Computed values

- VPS4 (C2/m, monoclinic): r²SCAN+rVV10 hole mass (along a) 2.0 m_e, hole mass (along b) 2.3 m_e
- KLiHfO3 (Cmcm, orthorhombic): r2SCAN hole mass (along a) 2.6 m_e, hole mass (along b) 3.3 m_e, hole mass (along c) 14 m_e
- β-lanthanum scandium borate: r2SCAN hole mass (in the ab plane) 6.9 m_e, hole mass (along c) 2.4 m_e
- NaCa2SbCl8 (P2/m): r²SCAN+rVV10 hole mass (at 19° from [101]) 0.84 m_e, hole mass (at 22° from [10−1]) 2.6 m_e, hole mass (along b) 4.2 m_e
- SrCrSeO6 (C2, monoclinic): r2SCAN hole mass (along b) 5.5 m_e, hole mass (at 4° from the normal to the bc plane) 11 m_e, hole mass (at 4° from c) 18 m_e
- PbPdUO6 (P-31c, trigonal): r2SCAN hole mass (in the ab plane) 2.0 m_e, hole mass (along c) 0.75 m_e
- CaSmCuO3Cl (P4/nmm, tetragonal): r2SCAN hole mass (in the ab plane) 0.36 m_e
- Cs2PdPoO6 (P-3m1, trigonal): r2SCAN hole mass (in the ab plane) 8.7 m_e, hole mass (along c) 3.0 m_e
- LiSrCrF6 (P312, trigonal): r²SCAN+U hole mass (in the ab plane) 45 m_e, hole mass (along c) 22 m_e
- RbTlBe2F6 (Imma, orthorhombic): r2SCAN hole mass (along a) 1.0 m_e, hole mass (along b) 1.9 m_e, hole mass (along c) 3.4 m_e
- BaSrNF (R3m, rhombohedral): r2SCAN hole mass (in the ab plane) 8.2 m_e
- Ag2VF7 (C2/c, monoclinic): r2SCAN hole mass (at 2° from the normal to the bc plane) 1.8 m_e, hole mass (along b) 8.8 m_e, hole mass (at 2° from c) 17 m_e
- C16H14F2N2O2 (P-1, triclinic): r²SCAN+rVV10 hole mass (at 3° from the normal to the bc plane) 4.8 m_e, hole mass (at 4° from b) 10 m_e, hole mass (at 3° from the normal to the ab plane) 42 m_e
- ordered Zr0.5Ti0.5F3 (R-3m, rhombohedral): r²SCAN+U hole mass (in the ab plane) 9.1 m_e, hole mass (along c) 10 m_e
- K2PrI5 (Pnma, orthorhombic): r²SCAN+rVV10 hole mass (along c) 3.1 m_e, hole mass (along b) 3.8 m_e, hole mass (along a) 5.3 m_e
- Mn2PtS6 (C2/m, monoclinic): r²SCAN+rVV10 hole mass (at 5° from c) 0.92 m_e, hole mass (along b) 2.1 m_e, hole mass (at 5° from the normal to the bc plane) 4.4 m_e
- LiTiF4 (Cmmm): r²SCAN+U hole mass (along c) 8.0 m_e
- C11H18N2O2 (P-1, triclinic): r²SCAN+rVV10 hole mass (along c) 2.5 m_e
- KSm(SO4)2 (P-1, triclinic): r2SCAN hole mass (at 3° from b) 3.9 m_e, hole mass (at 13° from [101]) 18 m_e
- C5H5N5 (P21/c, monoclinic): r²SCAN+rVV10 hole mass (along c) 2.8 m_e, hole mass (along b) 4.2 m_e
- SbF5 (C2/c): r²SCAN+rVV10 hole mass (at 6° from [10−1]) 4.5 m_e
- (NH3OH)Cl (P21/c, monoclinic): r²SCAN+rVV10 hole mass (at 2° from the normal to the bc plane) 1.5 m_e, hole mass (at 2° from c) 3.9 m_e, hole mass (along b) 8.9 m_e
- Sr2AuP (R-3m): r²SCAN+rVV10 hole mass (in the ab plane) 3.7 m_e, hole mass (along c) 3.2 m_e
- K2AuP (Cmcm, orthorhombic): r²SCAN+rVV10 hole mass (along b) 1.7 m_e, hole mass (along c) 2.3 m_e, hole mass (along a) 5.0 m_e
- TlMnScTe3 (Cmcm): r²SCAN+rVV10 hole mass (along b) 0.44 m_e, hole mass (along a) 0.55 m_e, hole mass (along c) 1.7 m_e
- BaCo4InO7 (P1): r²SCAN+U hole mass (at 7° from b) 3.0 m_e, hole mass (at 21° from the normal to the bc plane) 4.8 m_e, hole mass (at 19° from the normal to the ab plane) 7.8 m_e
- Cu2ZnF8 (P4/mcc, tetragonal): r2SCAN hole mass (in the ab plane) 4.8 m_e, hole mass (along c) 9.8 m_e
- C13H10CrO5 (P-1): r²SCAN+rVV10 hole mass (at 22° from [111]) 28 m_e
- Sr2YNi2AlO7 (Ima2, orthorhombic): r²SCAN+U hole mass (along c) 0.57 m_e, hole mass (along b) 1.2 m_e
- Sr2BiIn3O8 (R3m, rhombohedral): r2SCAN hole mass (in the ab plane) 5.5 m_e, hole mass (along c) 0.48 m_e
- Rb2CuCoBr6 (P-1): r²SCAN+U+rVV10 hole mass (normal to the ab plane) 0.47 m_e, hole mass (at 4° from a) 1.9 m_e, hole mass (at 4° from b) 2.1 m_e
- C7H3BaNO4 (C2/c, monoclinic): r²SCAN+rVV10 hole mass (at 4° from a) 9.2 m_e, hole mass (along b) 14 m_e